{"compound": "HF on the Mo/Si-terminated (110) surface of tetragonal MoSi₂", "method": "detailed balance with unit sticking on RPBE//rev-vdW-DF2", "remark": "the same calculation in rev-vdW-DF2 missed its lab check on binding energies", "log10 k_des(200 °C) in s⁻¹": 13.9, "log10 k_des(300 °C) in s⁻¹": 14.0, "log10 k_des(400 °C) in s⁻¹": 14.0}